5-atom Pt cluster on the bare TiN(100) surface, most favorable lying-down configuration | r²SCAN+rVV10 | min. d(Pt–Pt), intracluster: 2.58 Å | nearest-neighbour distance to surface Ti: 2.42 Å | total Bader charge of the cluster: -2.47 e | Hirshfeld-partitioned net spin moment on the supported cluster: 0.0 μB | adhesion energy of the cluster to the support, without cluster relaxation energy (positive = attractive): 11.10 eV
a 4-atom Pt cluster on bare MgO(100), lowest flat-lying form | r²SCAN+rVV10 (remark: the flat form isn't level) | min. d(Pt–Pt), intracluster: 2.41 Å | nearest-neighbour distance to surface O: 2.06 Å | total Bader charge of the cluster: -0.91 e | Hirshfeld-partitioned net spin moment on the supported cluster: 0.1 μB | adhesion energy of the cluster to the support, without cluster relaxation energy (positive = attractive): 4.72 eV